Simulation summary

According to PBE, Hf3 O8 Ti1 (space group #123) has a volume of 11 Å³ per atom.
At the PBEsol level, Cl1 In2 P1 (space group #187) shows a calculated smallest direct gap of 0.541 eV.
According to GLLB-SC, Al6 As5 Sb1 (space group #156) (+1% biaxial strain in the (0001) plane) has a mean electron effective mass of 0.35 electron masses.
According to PBE, Hf2 K1 La1 O6 (space group #121) (+1.5% uniaxial strain along [001]) has a calculated smallest direct gap of 4.068 eV.
According to PBEsol, Al1 N3 Sc1 Y1 (space group #156) (on the lattice of ScInAlN3) has a mean distance to the nearest neighbour of 2.173 Å and a mean distance from the Y site to its 6 nearest neighbours of 2.308 Å.
At the PBEsol level, Al1 Cu1 Ni1 (space group #156) (+2.4% biaxial strain in the (10-10) plane) shows a lattice constant c of 6.103 Å, a density of 6.682 g/cm³, a mean distance to the nearest neighbour of 2.484 Å, a shortest distance from Cu to its first shell of neighbours of 2.542 Å, a longest distance from Cu to its first shell of neighbours of 2.711 Å and a strain normal to the (10-10) plane of -2.254 %.
According to r2SCAN, GaAlBN3 (space group P3m1) (at 3 GPa) has a lattice constant a of 2.955 Å, a lattice constant c of 7.264 Å, a density of 4.522 g/cm³, a mean distance to the nearest neighbour of 1.726 Å, a shortest distance from B to its first shell of neighbours of 1.509 Å and a longest distance from B to its first shell of neighbours of 1.509 Å.
According to PBEsol, Co3 Fe1 Mn1 Ni3 (space group #166) (-0.75% biaxial strain in the (0001) plane) has a volume of 11 Å³ per atom.